Calculated properties

r2SCAN+rVV10 predicts that Mo(CO)6 on anatase TiO2(101) fluorinated to 5.2 nm⁻² terminal F plus 5.2 nm⁻² bridging F (adsorbed without dissociation, 0.86/nm²) (remark: the gap nearly closes, so it's sensitive to the cell and method) has an E_def,surf of 0.02 eV, a ΔE_def of the adsorbate of 0.01 eV, an adsorbate-slab interaction energy, excluding deformation energies of -0.53 eV and a nonlocal dispersion component of E_ads of -0.37 eV.

r2SCAN+rVV10 predicts that CoCp2 adsorbed on GaN(0001), with OH on three in four of the top Ga atoms and H2O on the rest (coverage 0.95 per nm², intact) (remark: the gap nearly closes, so it's sensitive to the cell and method; the slab has an unscreened polarization field; the surface is metastable, as it has a lower form) has an E_def,surf of 0.02 eV, a ΔE_def of the adsorbate of 0.01 eV, an adsorbate-slab interaction energy, excluding deformation energies of -0.63 eV and a nonlocal dispersion component of E_ads of -0.38 eV.

r2SCAN+rVV10 gives CH4 adsorbed on bare InAs(110) (coverage 0.64 per nm², intact) an E_def,surf of 0.00 eV, a ΔE_def of the adsorbate of 0.00 eV, an adsorbate-slab interaction energy, excluding deformation energies of -0.21 eV, a nonlocal dispersion component of E_ads of -0.11 eV, a ΔE_ZPE on adsorption of 0.02 eV and a highest harmonic wavenumber of the adsorbate of 3133 cm⁻¹.

r2SCAN+rVV10 gives O2 adsorbed on an α-cristobalite SiO2(101) slab carrying 4.9 NH2 per nm² (adsorbed without dissociation, 0.61/nm²) (remark: the surface is metastable, as it has a lower form) an E_def,surf of 0.00 eV, a ΔE_def of the adsorbate of 0.00 eV, an adsorbate-slab interaction energy, excluding deformation energies of -0.17 eV, a nonlocal dispersion component of E_ads of -0.10 eV, a ΔE_ZPE on adsorption of 0.02 eV and a highest harmonic wavenumber of the adsorbate of 1614 cm⁻¹.

r2SCAN+rVV10 gives ZrCp(NMe2)3 adsorbed on bare β-Si3N4(0001) (coverage 0.67 per nm², intact) (remark: partly dissociated, with a bond stretched by over 18%; the surface is metastable, as it has a lower form) an E_def,surf of 3.00 eV, a ΔE_def of the adsorbate of 6.00 eV, an adsorbate-slab interaction energy, excluding deformation energies of -16.68 eV and a nonlocal dispersion component of E_ads of -1.11 eV.

r2SCAN+rVV10 predicts that TiI4/Si(111):H, with each top-layer Si bonded to a single H (adsorbed without dissociation, 0.87/nm²) has an E_def,surf of 0.00 eV, a ΔE_def of the adsorbate of 0.00 eV, an adsorbate-slab interaction energy, excluding deformation energies of -0.42 eV, a nonlocal dispersion component of E_ads of -0.35 eV, a ΔE_ZPE on adsorption of 0.01 eV and a highest harmonic wavenumber of the adsorbate of 335 cm⁻¹.